Crystal & System & Method & Remark & Bader effective charge of zirconium in the ground state [e] & QTAIM charge of Zr in the presence of the core hole, including the hole's charge [e] \\
\hline
hydroxylated m-ZrO2(-111) slab with 4.5 bridge-bonded OH per nm² of surface & surface Zr atom (bonded to 6 O, and to S of the adsorbate; 1.6 Å below the adsorbate-free surface's top heavy atom) beside intact adsorbed EtSH, coverage 0.75 per nm² & r2SCAN on r2SCAN+rVV10 geometries & at best metastable, as a reacted form is lower & 2.62 & 2.66 \\